First-principles data

Cs2PtI6 (space group Fm-3m) | r2SCAN+rVV10 | magnetic moment per atom 0.0 μ_B/atom
Cs2CdCoO4 (space group P2_1/m) | r2SCAN+U | magnetic moment per atom 0.0 μ_B/atom